Calculated properties

Within B2GP-PLYP-D3(BJ)//ωB97X-D3(BJ), the electron-attachment-induced cleavage of vapor-phase NH3 into neutral NH2 and the atomic hydrogen anion (remark: not checked against measurements) is found to have a thermochemical threshold energy at 0 K of 3.94 eV.

Within B2GP-PLYP-D3(BJ)//ωB97X-D3(BJ), the gas-phase dissociative electron attachment e⁻ + SiH2Me → SiHMe + H⁻ (remark: not checked against measurements) is found to have a thermochemical threshold energy at 0 K of 2.38 eV.

the gas-phase dissociative ionization e⁻ + Rh(OMe)2 → Rh(OMe)⁺ (rearranged) + OCH3 + 2 e⁻ was studied in B2GP-PLYP-D3(BJ)//ωB97X-D3(BJ) (remark: not checked against measurements), where its thermochemical threshold energy at 0 K equals 10.08 eV.

the gas-phase dissociative ionization e⁻ + ZrFCl → ZrCl⁺ + F + 2 e⁻ was studied in ωB97M-V//ωB97X-D3(BJ) (remark: not checked against measurements), where its thermochemical threshold energy at 0 K equals 13.35 eV.

dissociative ionization of gaseous ICl by electron impact to give I + Cl⁺ + 2 e⁻ was studied in ωB97M-V//ωB97X-D3(BJ) (remark: not checked against measurements), where its thermochemical threshold energy at 0 K equals 15.02 eV.

Within B2GP-PLYP-D3(BJ)//ωB97X-D3(BJ), the gas-phase dissociative ionization e⁻ + Nb(O)Me2 → NbMe2⁺ + O + 2 e⁻ (remark: not checked against measurements) is found to have a thermochemical threshold energy at 0 K of 14.55 eV.

Within CCSD(T)//ωB97X-D3(BJ), electron-impact ion-pair formation from gas-phase MoCl2 giving MoCl⁺ and Cl⁻ (remark: not checked against measurements) is found to have a thermochemical threshold energy at 0 K of 8.53 eV.

Within CCSD(T)//ωB97X-D3(BJ), the gas-phase ion-pair formation e⁻ + HONO → N(OH)⁺ + O⁻ + e⁻ (parent molecule: nitrous acid) (remark: not checked against measurements) is found to have a thermochemical threshold energy at 0 K of 13.80 eV.

the gas-phase dissociative electron attachment e⁻ + iPrOH → (CH3)2COH⁻ + H (parent molecule: isopropanol) was studied in B2GP-PLYP-D3(BJ)//ωB97X-D3(BJ) (remark: not checked against measurements), where its thermochemical threshold energy at 0 K equals 3.98 eV.

the gas-phase dissociative electron attachment e⁻ + AlH2(hmds) → AlH2⁻ + hmds (hmds: bis(trimethylsilyl)amido) was studied in ωB97M-V//ωB97X-D3(BJ) (remark: not checked against measurements), where its thermochemical threshold energy at 0 K equals 3.74 eV.

Within CCSD(T)//ωB97X-D3(BJ), the gas-phase ion-pair formation e⁻ + CH2SiMe3 → SiMe3⁺ + CH2⁻ + e⁻ (parent molecule: trimethylsilylmethyl radical) (remark: not checked against measurements) is found to have a thermochemical threshold energy at 0 K of 9.96 eV.

the gas-phase dissociative ionization e⁻ + ZrCl3(OSiMe3) → ZrCl3 + OSiMe3⁺ (rearranged) + 2 e⁻ was studied in r2SCAN-D4//ωB97X-D3(BJ) (remark: not checked against measurements), where its thermochemical threshold energy at 0 K equals 11.78 eV.

the gas-phase dissociative electron attachment e⁻ + InMe(OAc) → In(OAc) + CH3⁻ was studied in r2SCAN-D4//ωB97X-D3(BJ) (remark: not checked against measurements), where its thermochemical threshold energy at 0 K equals 0.86 eV.

the gas-phase dissociative ionization e⁻ + Mo(iPr)F5 → MoF5⁺ + iPr + 2 e⁻ was studied in PBE0-D3(BJ)//ωB97X-D3(BJ) (remark: not checked against measurements), where its thermochemical threshold energy at 0 K equals 11.06 eV.

Within PBE0-D3(BJ)//ωB97X-D3(BJ), electron-impact ion-pair formation from gas-phase SbH2Cl giving SbHCl⁺ and H⁻ (remark: not checked against measurements) is found to have a thermochemical threshold energy at 0 K of 10.53 eV.

F⁺ ejection from gaseous CF3CF=CHF under electron impact (products: CF3CFCH + F⁺ + 2 e⁻) (parent molecule: (Z)-1,2,3,3,3-pentafluoropropene) was studied in r2SCAN-D4//ωB97X-D3(BJ), where its thermochemical threshold energy at 0 K equals 22.62 eV.